When a C atom (bonded to H, O and 2 C) of intact adsorbed InMe2(OiPr) on α-cristobalite SiO2(101) slab with single (Q3) silanols at a coverage of 4.9 nm⁻² (θ = 0.61 nm⁻²) is calculated with r2SCAN+rVV10 (remark: at best metastable, as a reacted form is lower), the r(C-H) is 1.10 angstrom, the r(C-O) is 1.44 angstrom, the internuclear distance of the carbon-carbon bond is 1.52 angstrom and the Δz above the uppermost heavy atom of the adsorbate-free surface is 2.5 angstrom.